Compound & Symmetry & Case & Theory & Remark & Result & lab value \\
\hline
CdI2-type HfSe$_{2}$ & - & nanosheet, 2 monolayers & PBE & - & E$_{vac}$ − E$_{VBM}$ 5.44 eV & - \\
demicheleite-(I) (BiSI) & Pnma, no. 62 & (010) facet, film 6.2 angstroms in thickness & PBEsol & - & E$_{vac}$ − E$_{VBM}$ 5.49 eV & BiSI (Pnma): ionisation energy = 6.1 eV (approximate; BiOI contamination observed on sample surface) \\
In2SeS & R3m & sheet, 1 layer & rVV10 & - & E$_{form}$ -0.47 eV per atom & - \\
InAlO3 & C2/m & (100) surface, 12.8 Å film & PBE & - & E$_{surf}$ 0.39 J m-2 & - \\
CSi$_{7}$ & Amm2, no. 38 & neutral Si on the C site, calculated in a cell of 32 atoms & GFN1-xTB (tight binding) & - & DOS within ~0.4 eV of E$_{F}$ 0.151 states/eV per atom & - \\
rock-salt TaC & - & (001) facet, film 4.5 angstroms in thickness & PBE & - & DOS within ~0.2 eV of E$_{F}$ 0.379 states/eV per atom & - \\
NbSiAs & P4/nmm & Cu substituting for Si, 1 in 8 & PBEsol & doubtful: it includes the strain energy of another functional's geometry & substitutional energy 1.08 eV & - \\
Ga$_{2}$NP & P3m1, no. 156 & (11$\bar{2}$0) facet, film 7.0 angstroms in thickness & r²SCAN & doubtful: it includes the strain energy of another functional's geometry & E$_{surf}$ 0.46 J m-2 & - \\
Ni$_{2}$PtFe$_{3}$ & C2/m, no. 12 & (100) facet, film 15.3 angstroms in thickness & MACE-MPA-0 (machine-learned potential) & - & E$_{surf}$ 2.31 J m-2 & - \\
rock-salt InSe & - & - & LDA & - & DOS within ~0.4 eV of E$_{F}$ 0.409 states/eV per atom & - \\
ZrHfS$_{2}$Se$_{2}$ & C2/m, no. 12 & - & MACE-MPA-0+D3(BJ) (machine-learned potential) & - & atomic volume 22.9 Å³ per atom & - \\
TiHf$_{3}$O$_{8}$ & Immm, no. 71 & (001) facet, film 10.0 angstroms in thickness & LDA & - & theoretical band-gap energy 1.53 eV & - \\